| compound | symmetry | system | theory | remark | result |
|---|---|---|---|---|---|
| Ag4Cu | C2/c | (110) surface, 8.7 Å film | HSE06 | doubtful | electronic DOS in a window of about ±0.2 eV centered on the Fermi energy 0.277 states/eV per atom |
| BaInGa2Ge | C2 | - | PBEsol | - | electronic DOS in a window of about ±0.4 eV centered on the Fermi energy 0.365 states/eV per atom |
| ZrIrGa2 | Cmcm | - | PBEsol | - | ΔHf -0.72 eV atom⁻¹ |
| Ca4In3 | R-3 | - | PET-OMat-S (machine-learned potential) | - | Voigt–Reuss–Hill shear modulus 14.30 GPa; modulus of elasticity (Hill average) 37.23 GPa; stiffness matrix element C11 58.03 GPa; stiffness matrix element C12 21.46 GPa; stiffness matrix element C13 14.90 GPa; stiffness matrix element C33 63.53 GPa |